rhombohedral AgCrS2(11-20) slab (R3m), 3.5-Å-thick slab
functional: MACE-MPA-0 (machine-learned potential)
surface energy: 0.35 J/m²

orthorhombic SnGe (Imm2), point defect As_Ge (site 2 of 5), dopant: As, 10%
functional: GGA-PBEsol
density of states within about 0.4 eV of the Fermi level: 0.209 states/eV per atom

monoclinic Ni2GeSi(001) slab (P2_1/m), 5.7-Å-thick slab
functional: GGA-PBEsol
work function: 4.37 eV

rhombohedral Cd3HgSTe3 (R3m)
functional: GGA-PBEsol
bulk modulus: 44 GPa

trigonal AuCuSn2(11-20) slab (P-3m1), 4.2-Å-thick slab
functional: PET-OMat-S (machine-learned potential)
surface energy: 0.64 J/m²

monoclinic SiGe (P2_1/m), point defect As_Ge (next to 3 Ge and 1 Si), in-plane biaxial strain of +2%, (001) orientation (pseudocubic {110}), 1-in-16 substitution
functional: r²SCAN
remark: doubtful: it includes the strain energy of another functional's geometry
substitution energy: 0.64 eV

hexagonal Hf2N2S(11-20) slab (P6_3/mmc), 3.6-Å-thick slab
functional: GGA-PBEsol
electron affinity: 4.44 eV

cubic Na2HgSn (F-43m), neutral point defect V_Sn, 32-atom supercell, referenced to the pure elements
functional: PET-OMAD-S (machine-learned potential)
formation energy: 0.65 eV